Calculated properties

When the unimolecular decomposition of HfHF(g) to HfF(g) and H(g) is calculated with r2SCAN-D4//ωB97X-D3(BJ) (remark: not checked against measurements), the bond dissociation energy (BDE) at 0 K is 2.81 eV.
We ran CCSD(T)//ωB97X-D3(BJ) on the unimolecular decomposition of SnHCl(g) to SnH(g) and Cl(g) (remark: not checked against measurements) and found that its bond dissociation energy (BDE) at 0 K is 3.81 eV.
When the gas-phase dissociation Ru(allyl)2(cod) → Ru(allyl)(cod) + allyl (cod: 1,5-cyclooctadiene) is calculated with PBE0-D3(BJ)//ωB97X-D3(BJ) (remark: not checked against measurements), the bond dissociation energy (BDE) at 0 K is 2.27 eV.
When the gas-phase dissociation GeH3(iBu) → GeH3 + iBu is calculated with ωB97M-V//ωB97X-D3(BJ) (remark: not checked against measurements), the bond dissociation energy (BDE) at 0 K is 3.19 eV.